Calculated properties

When Te-doped AlN (P63mc, 6.25% of N sites substituted, 3.0×10²¹ cm⁻³) (periodic charge-neutral doping, pristine r2SCAN lattice constants, SOC not included) is calculated with TASK on r2SCAN geometries (remark: not checked against measurements; the structure may be peculiar to so small a cell), the calculated mean energy of the third-lowest minority-spin impurity band in the gap (above the valence band edge) is 4.77 eV, the calculated bottom of the third-lowest minority-spin impurity band in the gap (above the valence band edge) is 4.21 eV, the calculated top of the third-lowest minority-spin impurity band in the gap (above the valence band edge) is 5.05 eV, the filling of the third-lowest minority-spin impurity band in the gap is 0.0 %, the share on Te of the third-lowest minority-spin impurity band in the gap is 1 % and the share on Te's neighbors of the third-lowest minority-spin impurity band in the gap is 42 %.